Computed values

Calculations on the neutral Co vacancy (site 1 of 4) in NbMoCo8Al2 (P3m1, #156) (36-atom cell, from the pure elements) with DFT-r2SCAN yield a formation enthalpy of 0.94 eV.
Calculations on the neutral Mg vacancy (site 2 of 3) in Mg5Ta3N8 (R-3m, #166) (32-atom cell, from the pure elements) with DFT-r2SCAN yield a formation enthalpy of 3.04 eV.
With PET-OMat-S (machine-learned potential), we obtain for the neutral Na vacancy (site 2 of 3) in Na3VBr6 (C2, #5) (30-atom cell, from the pure elements) a formation enthalpy of 2.93 eV.
Calculations on the neutral In vacancy (12-fold site) in Sc2IrPtIn4 (Amm2, #38) (24-atom cell, from the pure elements) with DFT-r2SCAN yield a formation enthalpy of 1.81 eV.
With PET-MAD-S 1.6 (machine-learned potential), we obtain for a neutral Sc-on-Bi antisite in Sc5Si2Bi (Fmmm) (32-atom cell, from the pure elements) a formation enthalpy of 3.37 eV.
With DFT-HSE06, we obtain for a neutral Cu-on-Al antisite defect (8-fold site) in SrCu2Al3 (Cmcm, #63) (24-atom cell, from the pure elements) (remark: doubtful: it includes the strain energy of another functional's geometry) a formation enthalpy of 0.54 eV.
Calculations on the neutral Cu vacancy (site 3 of 4) in Pt2NiCu5 (Pmmm, #47) (32-atom cell, from the pure elements) with DFT-PBEsol yield a formation enthalpy of 1.48 eV.
With r2SCAN+D3(BJ), we obtain for a neutral Al-on-Ga antisite (site 2 of 5) in Ga5Al3Se4S4 (P3m1) (48-atom cell, from the pure elements) a formation enthalpy of -0.32 eV.
Calculations on a neutral Mg vacancy in Mg2Ni3Si (R-3m) (24-atom cell, from the pure elements) with SCAN (remark: doubtful: it includes the strain energy of another functional's geometry) yield a formation enthalpy of 2.33 eV.
With DFT-HSE06, we obtain for the neutral In vacancy (site 2 of 6) in ordered In0.75Ga0.125Al0.125N (Cm, #8) (32-atom cell, from the pure elements) (remark: doubtful: it includes the strain energy of another functional's geometry) a formation enthalpy of 6.15 eV.
Calculations on a neutral Y-on-Pd antisite defect (site 4 of 4) in Y2TaPd9 (P4/mmm, #123) (24-atom cell, from the pure elements) with DFT-HSE06 (remark: doubtful: it includes the strain energy of another functional's geometry) yield a formation enthalpy of 2.43 eV.
Calculations on the neutral Pd vacancy (site 1 of 5) in TiPd14Sn (P4/mmm, #123) (32-atom cell, from the pure elements) with DFT-r2SCAN yield a formation enthalpy of 1.49 eV.
Calculations on a neutral Si vacancy (next to 4 Mo, 6 Si, 1 Ta and 1 Ti) in TiMo2TaSi4 (Pmm2) (32-atom cell, from the pure elements) with BLYP (remark: doubtful: it includes the strain energy of another functional's geometry) yield a formation enthalpy of 0.79 eV.
With DFT-r2SCAN, we obtain for the neutral Pb vacancy in Pb2Ti4O9F2 (C2/m, #12) (34-atom cell, from the pure elements) a formation enthalpy of 5.25 eV.
With DFT-r2SCAN, we obtain for the neutral S vacancy in Cd3S2Se (Immm, #71) (30-atom cell, from the pure elements) a formation enthalpy of 2.71 eV.
Calculations on a neutral Al vacancy (site 4 of 4) in Rh2Ni5Al7 (P2/m) (28-atom cell, from the pure elements) with DFT-PBEsol yield a formation enthalpy of 2.66 eV.
With r2SCAN+D3(BJ), we obtain for the neutral Al vacancy (site 1 of 2) in Ba2RuAlO6 (R-3m, #166) (40-atom cell, from the pure elements) (remark: not the ground state; doubtful: it includes the strain energy of another functional's geometry) a formation enthalpy of 9.12 eV.
Calculations on a neutral Ta-on-Mo antisite defect in ordered TaW0.5Mo0.5N2 (P3m1, #156) (32-atom cell, from the pure elements) with DFT-PBEsol yield a formation enthalpy of -1.29 eV.
With DFT-PBEsol, we obtain for the neutral K vacancy in KAgO2 (Pmmm, #47) (32-atom cell, from the pure elements) a formation enthalpy of 3.33 eV.
With mBEEF, we obtain for a neutral Ir-on-Nb antisite defect in NbIrNi4 (F-43m, #216) (24-atom cell, from the pure elements) (remark: doubtful: it includes the strain energy of another functional's geometry) a formation enthalpy of 2.16 eV.
With DFT-PBEsol, we obtain for a neutral Zr vacancy in La2ScZrAs4 (P2/m) (32-atom cell, from the pure elements) a formation enthalpy of 4.98 eV.
Calculations on a neutral Co-on-Mn antisite defect in V2MnCo9 (P4/mmm, #123) (48-atom cell, from the pure elements) with MACE-MPA-0 (machine-learned potential) yield a formation enthalpy of 0.14 eV.
Calculations on a neutral Ta-on-Ti antisite defect in Ti2TaB6 (P-31m, #162) (54-atom cell, from the pure elements) with r2SCAN+SOC (remark: doubtful: it includes the strain energy of another functional's geometry) yield a formation enthalpy of 1.30 eV.
Calculations on neutral interstitial Au in Sr2AuSb (P4/mmm, #123) (32-atom cell, from the pure elements) with DFT-PBEsol yield a formation enthalpy of 0.15 eV.